Relaxed structures from a DFT study of a Si dangling bond (backed by three O) near the interface of nitrided SiO2 on Si0.75Ge0.25(110) strained to Si

They can include metastable forms and reference structures, such as a clean host or a free molecule. Learned potentials proposed many of the starting structures, and made any amorphous part.

A reaction's end (FGe24H4N8O68Si131, net moment 1 μB), relaxed in r2SCAN:
236
Lattice="10.8886 0 0 0 11.5491 0 -0.7137 -0.4219 31.6983" pbc="T T T"
Si 1.333 7.787 0.534
Si 2.514 5.656 0.7
Si 7.77 1.786 0.864
Si 7.978 5.525 0.915
Si 6.699 7.502 0.892
Si 2.808 9.55 0.885
Si 6.55 11.354 0.929
Si 7.966 9.468 1.009
Si 1.242 11.361 0.988
Si 2.357 1.891 1.083
Si 6.522 3.715 1.13
Si 1.077 3.854 1.105
Ge 10.792 7.617 2.621
Si 9.319 1.789 2.721
Si 3.788 5.732 2.743
Si 9.318 5.705 2.826
Si 3.8 1.753 2.931
Si 10.596 3.765 2.947
Ge 5.315 7.547 2.851
Si 3.963 9.509 2.883
Si 9.347 9.524 2.881
Si 5.232 11.436 2.873
Si 10.717 11.425 2.88
Ge 5.112 3.753 2.987
Si 7.952 1.816 4.683
Si 2.503 5.683 4.727
Si 1.134 7.569 4.732
Si 1.147 3.765 4.802
Si 6.627 3.763 4.834
Si 7.989 5.692 4.786
Ge 2.524 9.497 4.796
Ge 7.976 9.508 4.836
Si 1.1 11.415 4.843
Si 6.594 11.466 4.785
Ge 2.474 1.792 4.88
Si 6.604 7.56 4.85
Ge 9.29 1.792 6.688
Si 3.892 5.664 6.661
Si 9.328 5.703 6.714
Si 10.69 7.604 6.693
Ge 3.918 1.818 6.83
Si 5.285 3.77 6.757
Ge 10.702 3.767 6.768
Si 5.238 7.586 6.753
Si 3.901 9.51 6.766
Si 9.321 9.497 6.806
Si 5.284 11.41 6.758
Si 10.665 11.398 6.762
Ge 2.525 5.671 8.644
Si 1.141 7.621 8.646
Si 7.948 1.797 8.682
Si 1.161 3.718 8.731
Si 6.603 3.719 8.687
Ge 7.958 5.678 8.674
Si 6.569 7.619 8.704
Si 2.546 9.494 8.686
Si 7.97 9.506 8.726
Ge 1.153 11.431 8.712
Si 6.613 11.418 8.7
Si 2.526 1.827 8.767
Si 9.309 1.792 10.618
Si -0.186 3.686 10.646
Ge 5.231 3.736 10.639
Si 3.889 5.698 10.605
Si -0.166 7.632 10.623
Si 5.238 7.598 10.644
Si 3.849 9.476 10.642
Si -0.218 -0.121 10.669
Ge 5.231 -0.13 10.671
Si 3.84 1.805 10.701
Ge 9.373 5.669 10.662
Si 9.325 9.511 10.65
Si 7.944 1.792 12.54
Ge 2.492 5.674 12.533
Si 1.17 -0.131 12.579
Si 1.151 3.69 12.575
Si 6.596 3.691 12.588
Ge 7.936 5.665 12.633
Si 1.122 7.631 12.591
Si 6.549 7.6 12.593
Si 2.533 9.509 12.598
Ge 7.965 9.51 12.639
Si 6.582 -0.094 12.66
Si 2.526 1.779 12.654
Ge 9.287 1.8 14.506
Si -0.235 3.743 14.461
Si 5.233 3.661 14.485
Ge 3.932 5.652 14.496
Si -0.224 7.598 14.53
Si 5.259 7.643 14.544
Si 3.894 9.553 14.534
Ge -0.177 -0.157 14.55
Si 5.293 -0.127 14.65
Si 3.868 1.756 14.618
Si 9.339 5.667 14.562
Si 9.305 9.491 14.629
Si 1.109 3.722 16.348
Si 6.539 3.681 16.402
Si 2.495 5.595 16.378
Ge 1.269 7.616 16.407
Si 6.661 7.656 16.445
Si 2.421 1.809 16.511
Ge 7.931 1.775 16.537
Ge 7.907 5.636 16.5
Si 2.572 9.594 16.467
Si 1.097 -0.135 16.567
Si 8.068 9.512 16.641
Si 6.579 -0.208 16.68
Si 3.918 5.641 18.185
Si 5.208 7.572 18.233
Si 5.208 3.716 18.299
Si -0.159 3.765 18.288
Si 9.429 5.691 18.312
Si 3.741 1.781 18.443
Si -0.022 7.502 18.363
Si -0.251 -0.079 18.54
Si 9.342 1.866 18.453
Si 3.789 9.39 18.459
Si 5.079 -0.108 18.552
Si 9.47 9.382 18.599
O 0.964 3.961 19.512
O 6.325 4.013 19.528
H 8.495 1.94 19.679
O 3.193 5.836 19.663
O 5.893 7.495 19.739
O 2.758 8.906 19.688
O 0.719 0.194 19.854
O 9.047 5.924 19.938
N 0.642 7.087 19.986
O 8.621 9.032 19.993
O 5.627 0.396 20.093
N 3.154 1.421 20.122
Si 1.842 8.064 20.742
Si 1.663 1.029 20.852
Si 10.279 6.331 20.946
Si 4.615 1.285 21.04
Si 1.055 3.891 21.127
Si 5.998 4.038 21.116
Si 3.438 5.665 21.247
Si 5.902 7.131 21.299
O 4.974 2.831 21.362
O 0.89 2.323 21.504
Si 8.544 8.449 21.501
N 5.182 5.538 21.569
O 1.102 9.219 21.625
O 2.509 4.404 21.677
N -0.221 4.866 21.804
O 7.415 7.317 21.766
O 7.341 3.594 21.938
N 2.804 7.143 21.92
O 9.827 7.547 21.941
O 2.016 0.099 22.125
O 5.147 8.256 22.217
O 8.305 9.742 22.43
O 4.66 0.646 22.525
O 8.222 0.911 22.522
Si 1.702 10.21 22.739
Si 7.805 2.43 22.993
Si 3.754 8.094 23.009
O 3.054 9.51 23.322
Si 8.036 11.034 23.333
Si 10.026 4.48 23.352
O 9.184 3.091 23.582
Si 5.509 0.762 23.89
O 8.988 5.637 23.861
O 0.649 10.41 23.918
O 6.529 11.046 23.948
O 6.48 2.114 23.95
O 0.49 4.487 24.27
O 4.141 7.475 24.509
O 9.042 10.919 24.586
O 6.745 6.909 24.688
O 4.415 0.689 25.097
Si 8.167 6.227 25.087
Si -0.356 10.652 25.122
Si 5.355 7.102 25.471
Si 0.925 5.248 25.613
O 0.762 6.875 25.568
O 9.021 7.27 25.924
O 0.066 0.422 25.961
O 2.466 4.793 25.981
H 5.838 4.95 26.017
F 7.671 5.006 26.016
O 5.003 5.467 25.955
O -0.28 9.329 26.069
Si -0.383 7.751 26.373
Si 4.129 -0.065 26.499
O 4.963 10.115 26.502
O -0.195 4.793 26.683
Si 3.784 4.667 26.898
O 5.546 7.755 26.925
O 2.606 11.073 26.905
O 4.651 3.316 27.044
Si -0.42 0.825 27.45
O 8.98 0.189 27.591
O 4.723 0.831 27.698
O -0.408 2.412 27.676
Si 5.629 9.223 27.663
O 7.158 9.699 27.839
O -0.268 7.457 27.95
Si -0.138 3.952 28.052
Si 4.85 2.29 28.333
O 3.614 5.387 28.314
Si 1.899 10.751 28.351
O 0.627 0.175 28.507
O 1.353 4.185 28.62
O 1.483 9.207 28.577
Si 8.223 10.686 28.564
O 9.689 4.564 29.095
O 4.815 9.233 29.074
O 6.211 2.297 29.182
Si 0.694 7.906 29.176
O 9.365 9.75 29.209
O 3.634 2.739 29.269
Si 2.333 5.251 29.36
O 1.777 6.744 29.426
O 2.98 11.065 29.526
O 7.442 0.013 29.666
O 8.609 2.42 29.929
Si 7.282 1.545 30.195
Si 4 10.024 30.271
Si 9.169 3.842 30.454
H 2.694 0.991 30.715
N -0.102 8.047 30.694
Si 3.427 3.114 30.844
Si 9.681 9.368 30.753
N 2.646 4.665 30.921
O 8.12 4.812 31.202
O 3.107 9.072 31.229
O 4.982 10.908 31.186
N 2.604 1.75 31.382
O -0.477 3.462 31.383
H 5.098 7.117 31.389
O 8.272 8.973 31.408
O -0.552 10.687 31.438
O 4.885 3.353 31.468

A reaction's end (FGe24H4N8O68Si131, net moment 1 μB), relaxed in r2SCAN:
236
Lattice="10.8886 0 0 0 11.5491 0 -0.7137 -0.4219 31.6983" pbc="T T T"
Si 1.337 7.778 0.516
Si 2.512 5.645 0.673
Si 7.759 1.78 0.857
Si 7.968 5.516 0.928
Si 6.697 7.495 0.884
Si 2.814 9.539 0.877
Si 6.538 11.351 0.921
Si 7.954 9.466 1.022
Si 1.25 11.354 0.984
Si 2.355 1.886 1.089
Si 6.515 3.707 1.143
Si 1.073 3.848 1.1
Ge 10.787 7.611 2.614
Si 9.311 1.782 2.711
Si 3.779 5.727 2.734
Si 9.314 5.698 2.835
Ge 5.316 7.536 2.849
Si 3.794 1.747 2.945
Si 10.592 3.758 2.946
Si 3.961 9.496 2.889
Si 9.337 9.516 2.899
Si 5.226 11.429 2.877
Si 10.714 11.417 2.879
Ge 5.103 3.748 2.997
Si 7.949 1.808 4.678
Si 2.496 5.677 4.717
Si 1.132 7.571 4.721
Si 1.142 3.759 4.8
Si 6.624 3.754 4.833
Si 7.984 5.684 4.79
Si 6.602 7.553 4.85
Ge 2.52 9.496 4.796
Ge 7.969 9.503 4.85
Si 1.093 11.409 4.846
Si 6.588 11.458 4.789
Ge 2.466 1.786 4.889
Ge 9.283 1.788 6.686
Si 3.885 5.658 6.658
Si 9.325 5.696 6.719
Si 10.685 7.6 6.693
Ge 3.909 1.814 6.836
Si 5.284 3.764 6.758
Ge 10.701 3.76 6.766
Si 5.233 7.582 6.754
Si 3.898 9.509 6.763
Si 9.316 9.495 6.812
Si 5.279 11.411 6.76
Si 10.661 11.396 6.764
Ge 2.525 5.663 8.641
Si 1.143 7.61 8.643
Si 7.946 1.799 8.681
Si 1.158 3.713 8.73
Si 6.599 3.718 8.688
Ge 7.958 5.673 8.675
Si 6.568 7.61 8.703
Si 2.541 9.489 8.688
Si 7.963 9.503 8.735
Ge 1.151 11.43 8.713
Si 6.613 11.421 8.703
Si 2.522 1.825 8.775
Si 9.307 1.796 10.617
Si -0.186 3.688 10.647
Ge 5.234 3.737 10.643
Si 3.884 5.694 10.601
Si -0.168 7.634 10.619
Si 5.236 7.596 10.64
Si 3.847 9.475 10.646
Si -0.219 -0.118 10.673
Ge 5.228 -0.128 10.677
Si 3.839 1.808 10.708
Ge 9.369 5.668 10.659
Si 9.323 9.513 10.661
Si 7.946 1.795 12.543
Ge 2.49 5.674 12.533
Si 1.171 -0.125 12.579
Si 1.147 3.693 12.578
Si 6.599 3.695 12.591
Ge 7.939 5.667 12.639
Si 1.125 7.634 12.589
Si 6.553 7.602 12.586
Si 2.531 9.516 12.595
Ge 7.968 9.512 12.644
Si 6.586 -0.094 12.661
Si 2.527 1.785 12.66
Ge 9.287 1.803 14.511
Si -0.236 3.748 14.467
Si 5.235 3.67 14.489
Ge 3.93 5.657 14.497
Si -0.216 7.598 14.538
Si 5.261 7.645 14.534
Si 3.9 9.558 14.526
Ge -0.172 -0.149 14.551
Si 5.292 -0.116 14.649
Si 3.866 1.766 14.624
Si 9.339 5.672 14.573
Si 9.316 9.494 14.629
Si 1.107 3.729 16.354
Si 6.538 3.695 16.407
Si 2.499 5.599 16.38
Ge 1.275 7.622 16.412
Si 6.665 7.666 16.424
Si 2.425 1.818 16.519
Ge 7.933 1.79 16.54
Ge 7.911 5.646 16.508
Si 2.586 9.596 16.463
Si 1.107 -0.13 16.564
Si 8.076 9.52 16.639
Si 6.588 -0.196 16.677
Si 3.923 5.648 18.19
Si 5.224 7.57 18.222
Si 5.215 3.725 18.311
Si -0.156 3.782 18.3
Si 9.433 5.707 18.323
Si -0.013 7.514 18.377
Si -0.246 -0.067 18.541
Si 3.746 1.792 18.453
Si 9.347 1.877 18.454
Si 3.805 9.389 18.466
Si 5.079 -0.098 18.562
Si 9.478 9.39 18.609
O 0.968 3.985 19.51
O 6.338 4.015 19.523
H 8.489 1.941 19.671
O 3.196 5.857 19.655
O 5.971 7.458 19.683
O 2.743 8.915 19.655
O 0.733 0.222 19.833
O 9.056 5.942 19.938
N 0.651 7.102 19.985
O 8.622 9.048 19.984
O 5.635 0.415 20.086
N 3.163 1.427 20.118
Si 1.853 8.08 20.75
Si 1.666 1.054 20.851
Si 10.285 6.349 20.961
Si 4.623 1.299 21.053
Si 1.057 3.921 21.136
Si 6.007 4.051 21.12
Si 3.448 5.693 21.25
O 4.966 2.853 21.34
Si 5.923 7.146 21.265
O 0.891 2.348 21.486
N 5.194 5.559 21.539
Si 8.548 8.473 21.507
O 1.111 9.252 21.603
O 2.52 4.426 21.663
N -0.215 4.888 21.809
O 7.427 7.334 21.752
O 7.346 3.583 21.924
N 2.821 7.172 21.912
O 9.842 7.583 21.928
O 2.009 0.129 22.119
O 5.14 8.311 22.086
O 8.304 9.776 22.407
O 4.674 0.66 22.529
O 8.248 0.922 22.548
Si 1.716 10.232 22.731
Si 7.812 2.443 23.01
Si 3.809 8.137 22.992
O 3.087 9.555 23.266
Si 10.018 4.516 23.373
Si 8.049 11.043 23.353
O 9.188 3.114 23.581
O 8.991 5.681 23.834
Si 5.515 0.771 23.909
O 6.482 2.121 23.947
O 0.669 10.42 23.913
O 6.541 11.058 23.956
O 0.48 4.505 24.281
O 4.23 7.568 24.452
O 9.061 10.879 24.593
O 6.746 6.851 24.712
O 4.418 0.683 25.107
Si -0.33 10.644 25.129
Si 8.165 6.174 25.152
Si 5.331 6.982 25.494
O 0.804 6.848 25.643
Si 0.93 5.208 25.657
O 9.05 7.351 25.843
O 4.829 5.519 25.904
O 0.062 0.429 25.96
O 2.396 4.657 26.06
O -0.193 9.337 26.089
Si -0.37 7.753 26.355
Si 4.135 -0.074 26.513
O 4.954 10.106 26.509
O -0.236 4.782 26.703
Si 3.837 4.691 26.838
O 5.549 7.74 26.917
O 2.603 11.066 26.912
O 4.633 3.289 27.047
Si -0.431 0.811 27.453
O 8.97 0.173 27.594
Si 5.63 9.178 27.639
O 4.72 0.81 27.724
O -0.446 2.391 27.699
O 7.144 9.715 27.827
O -0.351 7.469 27.968
Si -0.165 3.931 28.06
Si 4.837 2.296 28.313
O 3.592 5.335 28.311
Si 1.89 10.729 28.344
O 0.612 0.145 28.507
H 8.793 7.029 28.588
O 1.474 9.178 28.573
Si 8.203 10.675 28.559
O 1.304 4.135 28.676
F 7.922 6.998 28.925
O 9.66 4.556 29.105
O 4.821 9.225 29.073
O 6.193 2.289 29.194
Si 0.68 7.884 29.166
O 9.347 9.746 29.223
O 3.631 2.702 29.291
Si 2.327 5.211 29.326
O 1.727 6.697 29.414
O 2.95 11.035 29.544
O 7.443 -0.002 29.687
O 8.6 2.402 29.956
Si 7.264 1.535 30.179
Si 4.003 10.006 30.254
Si 9.155 3.83 30.459
H 2.701 0.983 30.735
N -0.106 8.041 30.698
Si 3.43 3.106 30.843
Si 9.681 9.37 30.755
N 2.641 4.654 30.918
O 8.122 4.787 31.244
O 3.127 9.055 31.247
O 4.966 10.898 31.194
N 2.627 1.736 31.413
O -0.488 3.449 31.393
H 5.079 7.107 31.399
O -0.536 10.687 31.437
O 4.876 3.362 31.494
O 8.303 8.986 31.471

A reaction's end (FGe24H4N8O68Si131, net moment 1 μB), relaxed in r2SCAN:
236
Lattice="10.8886 0 0 0 11.5491 0 -0.7137 -0.4219 31.6983" pbc="T T T"
Si 1.349 7.775 0.513
Si 2.523 5.642 0.676
Si 7.764 1.775 0.864
Si 7.961 5.513 0.923
Si 6.688 7.492 0.899
Si 2.813 9.543 0.878
Si 6.548 11.345 0.922
Si 7.959 9.454 1.015
Si 1.24 11.35 0.984
Si 2.342 1.886 1.076
Si 6.514 3.699 1.143
Si 1.07 3.857 1.097
Ge 10.793 7.607 2.61
Si 9.315 1.782 2.715
Si 3.779 5.723 2.738
Si 9.316 5.697 2.826
Si 3.785 1.746 2.934
Si 10.594 3.757 2.947
Ge 5.307 7.537 2.859
Si 3.958 9.5 2.891
Si 9.343 9.513 2.892
Si 5.226 11.43 2.873
Si 10.716 11.417 2.884
Ge 5.1 3.744 2.996
Si 7.949 1.808 4.679
Si 2.496 5.676 4.719
Si 1.131 7.569 4.72
Si 1.142 3.757 4.8
Si 6.622 3.752 4.831
Si 7.983 5.682 4.783
Ge 2.518 9.495 4.798
Ge 7.969 9.503 4.842
Si 6.587 11.459 4.786
Ge 2.466 1.785 4.886
Si 6.602 7.554 4.852
Si 1.092 11.409 4.85
Ge 9.281 1.788 6.687
Si 3.884 5.658 6.659
Si 9.322 5.695 6.714
Si 10.682 7.599 6.691
Ge 3.909 1.814 6.833
Si 5.283 3.763 6.757
Ge 10.699 3.759 6.765
Si 5.233 7.582 6.755
Si 3.897 9.508 6.763
Si 9.314 9.495 6.808
Si 5.279 11.41 6.758
Si 10.659 11.396 6.766
Ge 2.523 5.663 8.64
Si 1.14 7.609 8.641
Si 7.943 1.798 8.682
Si 1.157 3.713 8.729
Si 6.597 3.718 8.687
Ge 7.956 5.672 8.672
Si 6.567 7.609 8.704
Si 2.539 9.488 8.687
Si 7.962 9.502 8.732
Ge 1.15 11.429 8.714
Si 6.611 11.42 8.702
Si 2.521 1.825 8.772
Si 9.305 1.795 10.617
Si -0.188 3.687 10.646
Ge 5.232 3.737 10.642
Si 3.882 5.693 10.601
Si -0.17 7.633 10.618
Si 5.234 7.596 10.64
Si 3.845 9.474 10.646
Si -0.221 -0.119 10.673
Ge 5.226 -0.129 10.675
Si 3.837 1.808 10.706
Ge 9.367 5.667 10.657
Si 9.321 9.512 10.659
Si 7.944 1.795 12.542
Ge 2.487 5.673 12.533
Si 1.168 -0.125 12.579
Si 1.145 3.692 12.577
Si 6.596 3.695 12.591
Ge 7.937 5.667 12.637
Si 1.122 7.633 12.589
Si 6.551 7.601 12.585
Si 2.528 9.515 12.595
Ge 7.966 9.511 12.643
Si 6.584 -0.095 12.659
Si 2.525 1.785 12.659
Ge 9.284 1.802 14.51
Si -0.238 3.747 14.466
Si 5.232 3.669 14.488
Ge 3.927 5.656 14.497
Si -0.218 7.598 14.538
Si 5.258 7.645 14.532
Si 3.897 9.557 14.525
Ge -0.174 -0.15 14.551
Si 5.289 -0.117 14.647
Si 3.864 1.765 14.623
Si 9.337 5.671 14.572
Si 9.314 9.493 14.628
Si 1.104 3.729 16.352
Si 6.535 3.695 16.406
Si 2.496 5.598 16.379
Ge 1.272 7.621 16.413
Si 6.662 7.666 16.421
Si 2.422 1.817 16.517
Ge 7.929 1.79 16.539
Ge 7.908 5.646 16.507
Si 2.584 9.595 16.463
Si 1.105 -0.131 16.564
Si 8.074 9.519 16.638
Si 6.585 -0.197 16.675
Si 3.92 5.648 18.189
Si 5.222 7.569 18.219
Si 5.212 3.725 18.311
Si -0.161 3.782 18.298
Si 9.43 5.708 18.323
Si -0.015 7.514 18.378
Si -0.249 -0.068 18.54
Si 3.744 1.791 18.451
Si 9.344 1.877 18.453
Si 3.802 9.387 18.467
Si 5.076 -0.1 18.56
Si 9.475 9.39 18.609
O 0.964 3.987 19.508
O 6.337 4.018 19.521
H 8.486 1.94 19.67
O 3.195 5.863 19.654
O 5.976 7.453 19.678
O 2.74 8.915 19.657
O 0.73 0.222 19.833
O 9.052 5.943 19.938
N 0.647 7.103 19.988
O 8.621 9.047 19.987
O 5.633 0.412 20.083
N 3.16 1.424 20.116
Si 1.85 8.082 20.753
Si 1.663 1.053 20.851
Si 4.621 1.297 21.049
Si 10.281 6.349 20.962
Si 1.053 3.921 21.133
Si 6.005 4.051 21.117
Si 3.445 5.696 21.248
O 4.965 2.851 21.331
Si 5.921 7.145 21.26
O 0.889 2.349 21.483
N 5.191 5.559 21.537
Si 8.544 8.471 21.509
O 1.107 9.253 21.605
O 2.516 4.428 21.656
N -0.22 4.887 21.808
O 7.424 7.331 21.754
O 7.342 3.585 21.924
N 2.82 7.174 21.914
O 9.837 7.58 21.932
O 2.004 0.13 22.12
O 5.137 8.315 22.073
O 8.3 9.772 22.411
O 4.672 0.659 22.525
O 8.24 0.919 22.54
Si 1.712 10.233 22.734
Si 7.809 2.44 23.006
Si 3.811 8.143 22.988
O 3.087 9.559 23.264
Si 10.021 4.503 23.373
Si 8.044 11.043 23.351
O 9.189 3.103 23.572
Si 5.511 0.773 23.906
O 6.481 2.119 23.944
H 3.768 3.338 23.94
O 8.993 5.66 23.854
O 0.667 10.419 23.917
O 6.535 11.059 23.955
O 0.489 4.479 24.27
O 4.247 7.584 24.449
O 9.057 10.886 24.591
O 6.756 6.85 24.719
O 4.414 0.684 25.104
Si 8.171 6.194 25.131
Si -0.337 10.633 25.133
Si 5.337 6.989 25.494
Si 0.934 5.2 25.641
O 0.795 6.836 25.592
O 4.82 5.534 25.905
O 9.05 7.295 25.893
O 0.062 0.412 25.972
O 2.398 4.652 26.06
F 7.855 4.975 26.086
O -0.219 9.313 26.073
Si -0.359 7.727 26.362
Si 4.139 -0.065 26.514
O 4.959 10.114 26.505
O -0.227 4.779 26.687
Si 3.839 4.692 26.837
O 5.567 7.745 26.919
O 2.609 11.079 26.923
O 4.646 3.296 27.047
Si -0.428 0.816 27.459
O 8.974 0.173 27.605
Si 5.626 9.189 27.638
O 4.739 0.816 27.719
O -0.436 2.398 27.7
O 7.147 9.695 27.85
O -0.254 7.448 27.952
Si -0.179 3.947 28.053
Si 4.85 2.301 28.312
O 3.591 5.331 28.312
Si 1.898 10.748 28.358
O 0.616 0.159 28.519
O 1.494 9.202 28.607
Si 8.21 10.671 28.566
O 1.279 4.176 28.694
O 9.623 4.554 29.085
O 4.815 9.23 29.071
O 6.203 2.29 29.199
Si 0.71 7.885 29.17
O 9.35 9.732 29.222
O 3.636 2.701 29.286
Si 2.332 5.225 29.337
O 1.784 6.728 29.462
O 2.967 11.062 29.55
O 7.448 -0.007 29.693
O 8.611 2.393 29.979
Si 7.268 1.53 30.186
Si 4.007 10.018 30.256
Si 9.142 3.841 30.45
H 2.703 0.978 30.731
N -0.096 8.033 30.699
Si 3.432 3.1 30.838
Si 9.679 9.348 30.753
N 2.653 4.65 30.923
O 8.089 4.801 31.215
O 4.983 10.9 31.191
O 3.131 9.073 31.252
N 2.619 1.734 31.404
O -0.5 3.503 31.396
H 5.074 7.109 31.409
O 8.289 8.938 31.444
O 4.88 3.343 31.491
O -0.566 10.668 31.456

A reaction's end (FGe24H4N8O68Si131, net moment 1 μB), relaxed in r2SCAN:
236
Lattice="10.8886 0 0 0 11.5491 0 -0.7137 -0.4219 31.6983" pbc="T T T"
Si 1.347 7.772 0.512
Si 2.517 5.638 0.674
Si 7.765 1.773 0.862
Si 7.956 5.51 0.921
Si 6.684 7.489 0.9
Si 2.811 9.541 0.877
Si 6.548 11.344 0.922
Si 7.956 9.451 1.015
Si 1.236 11.347 0.984
Si 2.337 1.883 1.075
Si 6.51 3.694 1.142
Si 1.064 3.854 1.096
Ge 10.791 7.605 2.609
Si 9.311 1.78 2.716
Si 3.777 5.719 2.736
Si 9.313 5.694 2.824
Si 3.783 1.743 2.932
Si 10.591 3.755 2.947
Ge 5.303 7.534 2.859
Si 3.956 9.498 2.89
Si 9.341 9.51 2.891
Si 5.224 11.428 2.872
Si 10.713 11.414 2.885
Ge 5.099 3.741 2.997
Si 7.947 1.805 4.68
Si 2.494 5.673 4.718
Si 1.13 7.567 4.719
Si 6.621 3.75 4.832
Si 1.141 3.755 4.8
Si 7.981 5.68 4.782
Ge 2.516 9.493 4.798
Ge 7.967 9.501 4.841
Si 1.091 11.406 4.85
Si 6.585 11.457 4.786
Ge 2.465 1.782 4.885
Si 6.6 7.551 4.851
Ge 9.28 1.786 6.687
Si 3.883 5.656 6.658
Si 9.321 5.693 6.713
Si 10.681 7.597 6.69
Ge 3.908 1.812 6.832
Si 5.282 3.761 6.757
Ge 10.698 3.758 6.765
Si 5.232 7.58 6.755
Si 3.896 9.506 6.762
Si 9.313 9.493 6.807
Si 5.277 11.408 6.758
Si 10.657 11.394 6.766
Ge 2.522 5.662 8.64
Si 1.14 7.608 8.641
Si 7.943 1.797 8.682
Si 1.156 3.712 8.728
Si 6.597 3.716 8.687
Ge 7.956 5.671 8.672
Si 6.566 7.608 8.704
Si 2.539 9.487 8.687
Si 7.961 9.501 8.732
Ge 1.149 11.428 8.713
Si 6.61 11.419 8.701
Si 2.52 1.823 8.771
Si 9.305 1.794 10.616
Si -0.188 3.687 10.645
Ge 5.231 3.736 10.642
Si 3.882 5.693 10.6
Si -0.17 7.632 10.617
Si 5.234 7.595 10.64
Si 3.845 9.474 10.646
Si -0.221 -0.119 10.672
Ge 5.226 -0.13 10.675
Si 3.836 1.807 10.705
Ge 9.367 5.667 10.656
Si 9.321 9.511 10.658
Si 7.944 1.795 12.542
Ge 2.488 5.673 12.532
Si 1.169 -0.126 12.579
Si 1.146 3.692 12.576
Si 6.596 3.694 12.59
Ge 7.938 5.666 12.636
Si 1.123 7.633 12.588
Si 6.551 7.601 12.586
Si 2.529 9.515 12.595
Ge 7.966 9.511 12.642
Si 6.584 -0.095 12.659
Si 2.525 1.784 12.658
Ge 9.285 1.803 14.51
Si -0.237 3.747 14.465
Si 5.233 3.669 14.488
Ge 3.929 5.656 14.496
Si -0.218 7.598 14.537
Si 5.259 7.645 14.534
Si 3.899 9.557 14.525
Ge -0.174 -0.15 14.55
Si 5.29 -0.117 14.646
Si 3.865 1.765 14.622
Si 9.338 5.671 14.571
Si 9.315 9.493 14.627
Si 1.106 3.729 16.351
Si 6.536 3.695 16.405
Si 2.498 5.599 16.379
Ge 1.273 7.622 16.411
Si 6.664 7.666 16.424
Si 2.423 1.818 16.516
Ge 7.931 1.79 16.539
Ge 7.91 5.645 16.506
Si 2.584 9.596 16.463
Si 1.106 -0.131 16.563
Si 8.075 9.519 16.638
Si 6.587 -0.196 16.674
Si 3.922 5.649 18.189
Si 5.223 7.571 18.222
Si 5.213 3.725 18.309
Si -0.157 3.782 18.298
Si 9.433 5.708 18.321
Si -0.013 7.515 18.375
Si -0.247 -0.067 18.539
Si 3.746 1.792 18.45
Si 9.346 1.877 18.453
Si 3.803 9.389 18.466
Si 5.078 -0.098 18.559
Si 9.476 9.391 18.608
O 0.97 3.984 19.506
O 6.336 4.016 19.521
H 8.489 1.942 19.67
O 3.196 5.859 19.655
O 5.968 7.462 19.686
O 2.744 8.916 19.658
O 0.733 0.22 19.831
O 9.054 5.944 19.936
N 0.65 7.103 19.985
O 8.622 9.048 19.985
O 5.635 0.415 20.082
N 3.163 1.426 20.115
Si 1.667 1.052 20.849
Si 1.853 8.081 20.752
Si 4.623 1.297 21.049
Si 10.285 6.35 20.957
Si 1.06 3.919 21.13
Si 6.007 4.049 21.118
Si 3.448 5.692 21.249
O 4.966 2.851 21.338
Si 5.921 7.146 21.267
O 0.892 2.346 21.482
N 5.194 5.558 21.539
Si 8.547 8.473 21.508
O 1.11 9.25 21.607
O 2.521 4.425 21.66
N -0.215 4.886 21.802
O 7.426 7.334 21.756
O 7.347 3.584 21.92
N 2.821 7.171 21.914
O 9.84 7.58 21.929
O 2.013 0.126 22.115
O 5.14 8.309 22.093
O 8.304 9.774 22.411
O 4.673 0.655 22.524
O 8.252 0.921 22.553
Si 1.715 10.232 22.734
Si 7.809 2.441 23.007
Si 3.806 8.136 22.995
O 3.083 9.552 23.273
Si 10.027 4.505 23.365
Si 8.05 11.042 23.358
O 9.183 3.116 23.578
O 9.006 5.679 23.839
Si 5.513 0.772 23.905
O 6.473 2.125 23.932
O 0.666 10.431 23.911
O 6.54 11.061 23.957
O 0.491 4.481 24.266
O 4.232 7.567 24.458
O 9.059 10.871 24.6
O 6.748 6.848 24.719
O 4.414 0.686 25.101
Si 8.182 6.208 25.129
Si -0.329 10.641 25.135
Si 5.328 6.983 25.503
Si 0.926 5.195 25.643
O 0.79 6.831 25.597
O 4.838 5.519 25.919
O 9.051 7.343 25.874
O 0.063 0.423 25.969
O 2.396 4.66 26.056
O -0.189 9.323 26.079
H 7.792 4.201 26.404
Si -0.349 7.74 26.364
Si 4.141 -0.065 26.512
O 4.958 10.111 26.501
O -0.252 4.765 26.674
F 7.797 3.353 26.819
Si 3.833 4.687 26.842
O 5.563 7.743 26.924
O 2.612 11.077 26.919
O 4.626 3.286 27.046
Si -0.426 0.814 27.462
O 8.977 0.169 27.602
Si 5.625 9.191 27.638
O 4.743 0.811 27.719
O -0.398 2.387 27.727
O 7.147 9.694 27.846
O -0.256 7.447 27.952
Si -0.186 3.943 28.053
Si 4.848 2.297 28.314
O 3.594 5.336 28.313
Si 1.901 10.74 28.353
O 0.612 0.137 28.517
O 1.503 9.192 28.602
Si 8.211 10.671 28.563
O 1.277 4.197 28.673
O 9.628 4.561 29.09
O 4.816 9.229 29.071
O 6.181 2.282 29.227
Si 0.71 7.885 29.171
O 9.347 9.727 29.221
O 3.627 2.698 29.282
Si 2.331 5.229 29.337
O 1.787 6.732 29.468
O 2.968 11.059 29.546
O 7.448 -0.009 29.691
O 8.604 2.395 29.972
Si 7.267 1.528 30.185
Si 4.006 10.018 30.256
Si 9.136 3.84 30.447
H 2.69 0.974 30.725
N -0.098 8.033 30.698
Si 3.423 3.095 30.835
Si 9.675 9.345 30.752
N 2.643 4.644 30.919
O 8.084 4.801 31.212
O 4.982 10.899 31.192
O 3.13 9.073 31.252
N 2.609 1.729 31.4
O -0.51 3.497 31.399
H 5.07 7.107 31.41
O 8.286 8.934 31.443
O 4.866 3.342 31.498
O -0.571 10.665 31.457
